DFT results

* hexagonal barium bromide(10-10) surface, 14.6 Å thick layer: DFT-r2SCAN ionization energy 6.87 eV
* Sb2AsS2 in C2/m, freestanding sheet, layer count 1: SCAN+rVV10 ionization energy 4.63 eV
* SiTe in C2, sheet, 1 layer: rVV10 ionization energy 4.39 eV
* magnesium cyanamide(010) surface in Pnma, 8.1 Å thick layer: r2SCAN+rVV10 ionization energy 5.56 eV
* La2SnSe5 in Pbam, (100) surface, 8.1 Å film: HISS+SOC (remark: doubtful: this k-mesh is coarse for a metal) ionization energy 6.55 eV
* KAuCdS2 in P2/c, (010) surface, 10.7 Å film: vdW-DF-C09 ionization energy 4.90 eV
* BaSnS3 in Pnma, (010) surface, 3.9 Å film: HSEsol ionization energy 7.04 eV
* BaSrSeTe(11-20) surface in R3m, 7.0 Å thick layer: WC ionization energy 3.73 eV
* Cs2AgCuO4(010) surface in Amm2, 10.4 Å thick layer: DFT-HSE06 ionization energy 4.67 eV
* CdSnAsSb(010) surface in Cc, 9.0 Å thick layer: HSEsol ionization energy 5.18 eV
* strontium peroxide(100) surface in Immm, 10.5 Å thick layer: r2SCAN+rVV10 ionization energy 3.38 eV
* InGaAs2 in Pmc21, (010) surface, 21.6 Å film: DFT-HSE06 ionization energy 5.10 eV
* Ca2AsH(100) surface in P4/nmm, 8.7 Å thick layer: r2SCAN+rVV10 ionization energy 3.08 eV
* Ca2LaTaO6(010) surface in C2/m, 11.7 Å thick layer: DFT-PBEsol ionization energy 5.44 eV
* Ag2SnS2Te(100) surface in Cmc21, 12.3 Å thick layer: HISS ionization energy 6.27 eV
* PbBiO2F(100) surface in P21/m, 12.3 Å thick layer: rVV10 ionization energy 5.43 eV